amorphous InGaO_x (In/Ga = 1/2), O atom (bonded to 3 Ga; 3.46 Å from the defect) at interstitial H (charge +1; as a hydroxyl; nearest metals Ga at 2.3 Å, In at 2.7 Å, Ga at 3.1 Å, In at 3.3 Å and Ga at 3.3 Å) | r2SCAN (remark: such values missed their lab check; a learned potential made the glass) | quadrupole coupling C_Q of ¹⁷O: 5.29 MHz | field-gradient asymmetry η: 0.54